Simulation summary

ordered In0.25Ga0.75P0.75As0.25 (Cm, no. 8), Sb-on-P substitution (SbP) (site 2 of 4), 1 of 12 replaced by r²SCAN → substitutional energy 0.87 eV
Bi4Fe8SO17 (Pm, no. 6) by r²SCAN (remark: not the ground state) → cell parameter a 8.201 Å, b-axis lattice constant 6.149 Å, unit-cell edge length c 8.381 Å
Nb8In (I4/mmm, no. 139) by PET-OMAD-S (machine-learned potential) → Hill shear modulus 25.01 GPa, Young's modulus (Voigt–Reuss–Hill average) 70.88 GPa, stiffness matrix element C11 165.2 GPa, stiffness matrix element C12 135.5 GPa, stiffness matrix element C13 121.1 GPa, stiffness matrix element C33 196.7 GPa
Cd3S2Te (P3m1, no. 156), neutral missing Cd atom (VCd) (next to 4 S), 24-atom cell, chemical potentials of the pure elements by r2SCAN+rVV10 (remark: doubtful) → E_form 3.47 eV